CdHgSe4Zn2 [P-42m, #111]
functional: PBE
remark: doubtful: the gap is so narrow that the bands may be inverted
hole mass (harmonic mean over directions): 0.076 m_e

Al2O6PbSn [R3, #146]
functional: mBJ
hole mass (harmonic mean over directions): 1.984 m_e

Al2GaInO6 [R3, #146]
functional: PBEsol
remark: doubtful
hole mass (harmonic mean over directions): 1.657 m_e

Ba2HfO6Zr [P4/mmm, #123]
functional: PBEsol
remark: doubtful
hole mass (harmonic mean over directions): 1.208 m_e

Ag2BiCs2K2Sb [Pm, #6]
functional: r2SCAN+rVV10
remark: doubtful
hole mass (harmonic mean over directions): 1.500 m_e

HfZrSn2S8 [Pm], sheet, 1 layer
functional: optB88-vdW
hole mass (harmonic mean over directions): 0.375 m_e

Al4B7GaN12 [P3m1, #156]
functional: PBEsol
hole mass (harmonic mean over directions): 0.692 m_e
shear modulus (Hill average): 168.2 GPa
Young's modulus (Hill average): 417.4 GPa
elastic constant C11: 496.5 GPa
elastic constant C12: 169.1 GPa
elastic constant C13: 99.62 GPa

SnGe2N4 [Pm]
functional: r2SCAN
remark: doubtful
hole mass (harmonic mean over directions): 2.337 m_e

Al2As3In4P2Sb [P1, #1]
functional: r2SCAN
hole mass (harmonic mean over directions): 0.186 m_e
energy of mixing from Al6P2As3Sb and In6P2As3Sb in the Cm structure: -3.579 meV/atom

GeO8Si2Sn [Pm, #6]
functional: PBE+D3(BJ)
hole mass (harmonic mean over directions): 1.455 m_e

Bi4S3Se2Te [Cm, #8]
functional: revTPSS
hole mass (harmonic mean over directions): 0.258 m_e

Ag2PbS4Si [Aem2, #39]
functional: RPBE
remark: doubtful: the gap is so narrow that the bands may be inverted
hole mass (harmonic mean over directions): 0.769 m_e

AlSe [C2/m, #12], 2D sheet, 3 layers thick
functional: GLLB-SC
hole mass (harmonic mean over directions): 0.993 m_e

InGa2Al3AsP5 [Cm]
functional: PBEsol
hole mass (harmonic mean over directions): 0.293 m_e
shear modulus (Hill average): 42.58 GPa
Young's modulus (Hill average): 108.4 GPa
highest zone-centre vibration of the computed cell: 422.6 cm⁻¹
energy of mixing from InGa2Al3As6 and InGa2Al3P6 in the Cm structure: 5.612 meV/atom

ordered In0.5Ga0.5S [R3m, #160], 2D sheet, layer count 1
functional: r2SCAN+D3(BJ)
hole mass (harmonic mean over directions): 3.503 m_e

CGa2S [R3m, #160]
functional: PW91
hole mass (harmonic mean over directions): 0.264 m_e

α-PtO2 [P-3m1]
functional: PBEsol
hole mass (harmonic mean over directions): 2.323 m_e

MgO4Sn3 [I4mm, #107]
functional: PBEsol+D3
hole mass (harmonic mean over directions): 0.744 m_e

In2AlP2As [Cm]
functional: PBE
hole mass (harmonic mean over directions): 0.152 m_e

Cd3Pb3SSe2Te3 [Cm, #8]
functional: RPBE
hole mass (harmonic mean over directions): 0.473 m_e
energy of mixing from PbCdSeTe and PbCdSTe in the R3m structure: 0.789 meV/atom

ordered Hf0.8Zr0.2Se2 [C2/m, #12], 2D sheet, 2 layers thick
functional: r2SCAN+D3(BJ)
hole mass (harmonic mean over directions): 0.200 m_e

ordered Ba0.5Sr0.5O2 [Pmn21, #31]
functional: PBEsol
hole mass (harmonic mean over directions): 2.250 m_e

GaO7PSc2 [Cm, #8]
functional: PBEsol
hole mass (harmonic mean over directions): 2.671 m_e

Bi3SbSeTe5 [Cm, #8], 2D sheet, 2 layers thick
functional: optB88-vdW
hole mass (harmonic mean over directions): 0.289 m_e